[r2SCAN-D4/SMD//B3LYP-D4 with no outer waters and a literature proton hydration energy] aqueous half-reaction [RuO2F(OH)(H2O)] + H2O + 2 e⁻ ⇌ [RuF(OH)5]²⁻ (remark: the same calculation in ωB97M-V/SMD missed its lab check; the method's mean absolute error on like measurements is 0.26 V; a species may have a lower form): standard-state reduction potential referenced to SHE = 0.30 V
[PBE0-D3(BJ)/SMD//B3LYP-D4 with no outer waters and a literature proton hydration energy] aqueous half-reaction [MoCl(OH)3(H2O)2] + e⁻ ⇌ [MoCl(OH)3(H2O)2]⁻ (remark: the same calculation in ωB97M-V/SMD missed its lab check; the method's mean absolute error on like measurements is 0.38 V; a structure keeps a stray imaginary mode): standard-state reduction potential referenced to SHE = -1.02 V